## orthorhombic CoCu2GeSe4 (Pmn21, no. 31)
r2SCAN meta-GGA results
magnetic moment: 0.00 μB per atom

## rhombohedral Ir3Fe3Si2 (R3m, no. 160)
r2SCAN meta-GGA results
magnetic moment: 1.32 μB per atom

## TiMnPt14 (P4/mmm)
r2SCAN meta-GGA results
magnetic moment: 0.00 μB per atom

## Rb3KCu2F9 (P-3m1)
r2SCAN meta-GGA results
magnetic moment: 0.00 μB per atom

## monoclinic UNCl (uranium nitride chloride) (C2/m, no. 12)
r²SCAN+rVV10 results
magnetic moment: 0.67 μB per atom

## cubic AgCeFr2Cl6 (Fm-3m, no. 225)
r²SCAN+U results
magnetic moment: 0.10 μB per atom

## Ti4WMn5 (P4/mmm)
r2SCAN meta-GGA results
magnetic moment: 0.00 μB per atom

## rhombohedral MoTaMg2O6 (R3, no. 146)
r²SCAN+U results
magnetic moment: 0.00 μB per atom

## monoclinic CuSO4 (copper sulphate) (P21/m, no. 11)
r²SCAN+U+rVV10 results
magnetic moment: 0.00 μB per atom

## tetragonal GaY3 (I-4, no. 82)
r2SCAN meta-GGA results
magnetic moment: 0.52 μB per atom

## orthorhombic CuAgF5 (Cmcm, no. 63)
r²SCAN+rVV10 results
magnetic moment: 0.14 μB per atom

## tetragonal CuBiBa2O6 (I4/mmm, no. 139)
r2SCAN meta-GGA results
magnetic moment: 0.00 μB per atom

## monoclinic Y4CSe (P2/m, no. 10)
r2SCAN meta-GGA results
magnetic moment: 0.00 μB per atom

## tetragonal PdFeZr4 (P4/mcc, no. 124)
r2SCAN meta-GGA results
magnetic moment: 0.00 μB per atom

## tetragonal AlAuTi2 (P4/mmm, no. 123)
r2SCAN meta-GGA results
magnetic moment: 0.00 μB per atom

## monoclinic CrCuCaSe3 (P21/m, no. 11)
r2SCAN meta-GGA results
magnetic moment: 0.00 μB per atom

## BaCoGa3 (Pm-3m)
r2SCAN meta-GGA results
magnetic moment: 0.00 μB per atom

## orthorhombic Ir5Mn2Cr (Pbam, no. 55)
r2SCAN meta-GGA results
magnetic moment: 0.28 μB per atom

## monoclinic TcSr2K3O6 (C2/m, no. 12)
r2SCAN meta-GGA results
magnetic moment: 0.00 μB per atom

## monoclinic VRb2PoSe2 (C2/m, no. 12)
r²SCAN+rVV10 results
magnetic moment: 0.00 μB per atom

## monoclinic CeNa3I6 (C2, no. 5)
r²SCAN+U results
magnetic moment: 0.10 μB per atom

## trigonal SnPaHgI6 (P-31c, no. 163)
r²SCAN+rVV10 results
magnetic moment: 0.00 μB per atom

## monoclinic Ba4NaF10 (C2/m, no. 12)
r2SCAN meta-GGA results
magnetic moment: 0.07 μB per atom

## tetragonal Pt2MnMg (I4/mmm, no. 139)
r2SCAN meta-GGA results
magnetic moment: 0.00 μB per atom

## tetragonal TcK2Br5Cl (I4mm, no. 107)
r²SCAN+rVV10 results
magnetic moment: 0.00 μB per atom

## orthorhombic AlMoV14 (Cmmm, no. 65)
r2SCAN meta-GGA results
magnetic moment: 0.00 μB per atom

## tetragonal Zn6AgTi (P4/mmm, no. 123)
r2SCAN meta-GGA results
magnetic moment: 0.03 μB per atom

## tetragonal Eu(OH)Br·2H2O (P4/nmm, no. 129)
r²SCAN+rVV10 results
magnetic moment: 0.70 μB per atom

## orthorhombic RhCoSb2 (Pmma, no. 51)
r2SCAN meta-GGA results
magnetic moment: 0.00 μB per atom

## monoclinic Zn3AgF8 (Cm, no. 8)
r2SCAN meta-GGA results
magnetic moment: 0.08 μB per atom

## orthorhombic FeIr2Si (Cmcm, no. 63)
r2SCAN meta-GGA results
magnetic moment: 0.98 μB per atom

## trigonal PuNaRbF6 (P-31c, no. 163)
r2SCAN meta-GGA results
magnetic moment: 0.44 μB per atom